First-principles data

[PBEsol on HSE06 geometries] silicon, germanium-vacancy complex (Ge_Si–v_Si), charge +1, spin 1/2, about Cs symmetry, nucleus: Si with 3 Si at 2.34 Å, with the most spin (remark: sensitive to the k-mesh; rough, as it's sensitive to the k-mesh; the isotropic part lacks core polarization): A_iso(²⁹Si) = -273 MHz, silicon-29 dipolar hyperfine coupling constant (A∥ − A_iso)/2 = -41.0 MHz
[DD-PBE0 on HSE06 geometries] beta-Si3N4 (P63/m), interstitial Fe, charge +2, spin 2, about Ci symmetry, nucleus: Si with 4 N at 1.70 to 1.77 Å, 2.83 Å from the atom with the most spin, mean of 2 alike, the higher in isotropic coupling's size of 2 such (remark: the isotropic part lacks core polarization): A_iso(²⁹Si) = -0.22 MHz, silicon-29 dipolar hyperfine coupling constant (A∥ − A_iso)/2 = -0.63 MHz